DFT results

## Al3B3N4P2 (P3m1)
LDA results
remark: doubtful: it includes the strain energy of another functional's geometry
formation energy: -0.91 eV per atom

## Pd3In (Pm-3m)
PET-OMAD-S (machine-learned potential) results
volume: 15.6 Å3/atom